## Os3Te8 [R-3, #148]
r²SCAN+rVV10 results
G: 58 GPa
elastic modulus: 141 GPa

## ZnAl2Te4 [I-42m, #121]
hybrid DFT (HSE06) results
computed minimum direct energy gap: 2.27 eV
computed energy gap including spin-orbit interaction: 1.92 eV